First-principles data

a-InGaZnO4 model prepared by cooling at 3 K/ps, Ga atom (bonded to 4 O at 1.79 to 1.88 Å), sample 7, generated by quenching, no defect introduced by r2SCAN with semicore states (remark: such values missed their lab check; a learned potential made the glass) => quadrupole coupling C_Q of ⁷¹Ga -19.3 MHz